Simulation summary

| Crystal | Symmetry | Case | Method | Result | experiment |
|---|---|---|---|---|---|
| trigonal SnSi2Ge3 | P3m1, trigonal | -0.5% [0001] uniaxial strain | LDA | lattice constant a 4.021 Å; lattice constant c 9.813 Å; density 4.746 g/cm³; mean distance to the nearest neighbour 2.407 Å; shortest distance from Ge to its first shell of neighbours 2.358 Å; longest distance from Ge to its first shell of neighbours 2.607 Å | - |
| cubic Cr4Al13Ge4 | F-43m, cubic | - | PBE | lattice constant a 11.05 Å | - |
| trigonal InTe2 | P-3m1, trigonal | +2% equibiaxial strain in (001) | PBE | lattice constant a 4.470 Å; lattice constant c 5.427 Å; density 6.542 g/cm³; mean distance to the nearest neighbour 3.045 Å; shortest distance from In to its first shell of neighbours 3.045 Å; longest distance from In to its first shell of neighbours 3.045 Å | - |
| B1 lithium chloride | - | at a pressure of 3 GPa | r2SCAN | lattice constant a 4.973 Å; density 2.289 g/cm³; mean distance to the nearest neighbour 2.487 Å; shortest distance from Li to its first shell of neighbours 2.487 Å; longest distance from Li to its first shell of neighbours 2.487 Å; change in volume -6.784 % | LiCl (rock salt, Fm-3m) at ambient pressure: density 2.068 g/cm³ (295 K, X-ray density); LiCl (rock-salt (B1), Fm-3m) at ambient pressure: a = 5.13 Å (298 K) |
| Si2GeSn | P-6m2 | - | PBEsol | lattice constant a 4.053 Å; lattice constant c 13.45 Å; density 4.296 g/cm³; mean distance to the nearest neighbour 2.454 Å; shortest distance from Si to its first shell of neighbours 2.381 Å; longest distance from Si to its first shell of neighbours 2.589 Å | - |
| monoclinic SrHfRu4Si4 | C2/m, monoclinic | - | PBEsol | lattice constant a 10.30 Å; lattice constant b 4.127 Å; lattice constant c 8.292 Å; density 8.049 g/cm³; mean distance to the nearest neighbour 2.474 Å; β of the conventional cell 113.6 ° | - |
| CoCdSb2S2 | Pm | -2% biaxial strain in the (001) plane | LDA | lattice constant a 5.058 Å; lattice constant b 3.645 Å; lattice constant c 6.309 Å; density 6.840 g/cm³; mean distance to the nearest neighbour 2.383 Å; shortest distance from Cd to its first shell of neighbours 2.547 Å | - |
| cubic CsRbPtCl6 | F-43m, cubic | - | PBE | lattice constant a 10.39 Å; density 3.704 g/cm³; mean distance to the nearest neighbour 2.648 Å; shortest distance from Cs to its first shell of neighbours 3.683 Å; longest distance from Cs to its first shell of neighbours 3.683 Å | - |